{"formula": "Ti3SnS8", "case": "Sc substituting for Ti in a sheet, 1 in 9", "xc": "r²SCAN+rVV10", "remark": "doubtful: it includes the strain energy of another functional's geometry", "energy of substitution [eV]": -0.37}
{"formula": "Sc3NTe3", "sg": "P-62m, No. 189", "case": "S dopant on a N site, substitution level 1/4", "xc": "DFT-PBE", "remark": "doubtful: it includes the strain energy of another functional's geometry", "energy of substitution [eV]": 0.54}
{"formula": "InGaP2", "sg": "Pm, No. 6", "case": "Ge dopant on a P site (site 4 of 6), substitution level 1/12", "xc": "DFT-PBEsol", "energy of substitution [eV]": 1.40}
{"formula": "Mo4STe7", "sg": "P3m1, No. 156", "case": "Sn dopant on a Mo site (site 2 of 4), substitution level 1/12", "xc": "PET-OMat-S (machine-learned potential)", "remark": "doubtful: it includes the strain energy of another functional's geometry", "energy of substitution [eV]": 2.49}
{"formula": "Ge5HfN8", "sg": "Pm, No. 6", "case": "C dopant on a N site (site 1 of 8), substitution level 1/16", "xc": "DFT-PBE", "energy of substitution [eV]": 2.27}
{"formula": "CdMgBr2I2", "sg": "Pmm2", "case": "Te substituting for I (next to 2 Cd), 1 in 8", "xc": "DFT-PBE", "remark": "doubtful: it includes the strain energy of another functional's geometry", "energy of substitution [eV]": 1.62}
{"formula": "PdPtS2", "sg": "Pmm2, No. 25", "case": "Cu dopant on a Pt site (site 2 of 2), substitution level 1/8", "xc": "DFT-PBE", "remark": "doubtful: it includes the strain energy of another functional's geometry", "energy of substitution [eV]": 0.62}
{"formula": "Ba2LaRuO6", "sg": "R-3, No. 148", "case": "Ca dopant on a La site, substitution level 1/4", "xc": "DFT-PBE", "remark": "doubtful", "energy of substitution [eV]": 2.36}
{"formula": "zinc-blende aluminum arsenide", "case": "Ge dopant on an As site, substitution level 1/27", "xc": "DFT-r2SCAN", "energy of substitution [eV]": 2.27}
{"formula": "TiNbGe4", "sg": "C2, No. 5", "case": "Hf dopant on a Ti site, substitution level 1/5", "xc": "DFT-PBE", "energy of substitution [eV]": -0.07}
{"formula": "In2AlP2As", "sg": "P3m1", "case": "Se substituting for P (next to 3 Al and 1 In), 1 in 8", "xc": "PET-OMat-S (machine-learned potential)", "energy of substitution [eV]": -0.15}
{"formula": "TaNbO5", "sg": "P21/m", "case": "F substituting for O (next to 1 Nb and 1 Ta), 1 in 20", "xc": "DFT-r2SCAN", "remark": "doubtful: it includes the strain energy of another functional's geometry", "energy of substitution [eV]": 0.27}
{"formula": "Zr3Ta2C5", "sg": "C2/m, No. 12", "case": "Na dopant on a Zr site (site 2 of 2), substitution level 1/9", "xc": "DFT-PBEsol", "remark": "doubtful: it includes the strain energy of another functional's geometry", "energy of substitution [eV]": 4.97}
{"formula": "Al3As2Sb", "sg": "P3m1, No. 156", "case": "Si dopant on a Sb site, substitution level 1/4", "xc": "RPBE", "remark": "doubtful: it includes the strain energy of another functional's geometry", "energy of substitution [eV]": 0.84}
{"formula": "rutile VO2", "sg": "P42/mnm", "case": "W substituting for V, 1 in 8", "xc": "LAK", "remark": "doubtful: it includes the strain energy of another functional's geometry", "energy of substitution [eV]": 0.41}
{"formula": "CsBa2PI2", "sg": "P-6m2, No. 187", "case": "Te dopant on an I site, substitution level 1/8", "xc": "DFT-r2SCAN", "energy of substitution [eV]": 1.30}